DFT results

When α-In2Se3-prototype monolayer GaInSe2Te (top to bottom Se-In-Te-Ga-Se) (the polar form is the one with its fourfold metal below, uniform polarization reversal at fixed lattice, starting with the fourfold metal below and sixfold above, s is the path length over all atoms) is calculated with r²SCAN+rVV10 (remark: not checked against measurements; rough, as the gap is nearly or fully closed), the electrostatic potential difference at s = 0.34 Å (top vacuum minus bottom vacuum) is -1.09 V, the electrostatic potential difference at s = 0.68 Å (top vacuum minus bottom vacuum) is -1.04 V, the electrostatic potential difference at s = 1.02 Å (top vacuum minus bottom vacuum) is -0.92 V, the electrostatic potential difference at s = 1.36 Å (top vacuum minus bottom vacuum) is -0.73 V, the electrostatic potential difference at s = 1.69 Å (top vacuum minus bottom vacuum) is -0.51 V and the electrostatic potential difference at s = 2.04 Å (top vacuum minus bottom vacuum) is -0.31 V.

When α-In2Se3-type Ga2SSe2 QL, atomic order S-Ga-Se-Ga-Se (bottom first) (the polar form is the one with its fourfold metal below, uniform polarization reversal at fixed lattice, starting with the fourfold metal below and sixfold above, s is the path length over all atoms) is calculated with r²SCAN+rVV10 (remark: not checked against measurements), the electrostatic potential difference at s = 0.34 Å (top vacuum minus bottom vacuum) is -1.14 V, the electrostatic potential difference at s = 0.67 Å (top vacuum minus bottom vacuum) is -0.99 V, the electrostatic potential difference at s = 1 Å (top vacuum minus bottom vacuum) is -0.75 V, the electrostatic potential difference at s = 1.33 Å (top vacuum minus bottom vacuum) is -0.47 V, the electrostatic potential difference at s = 1.65 Å (top vacuum minus bottom vacuum) is -0.20 V and the electrostatic potential difference at s = 1.97 Å (top vacuum minus bottom vacuum) is 0.05 V.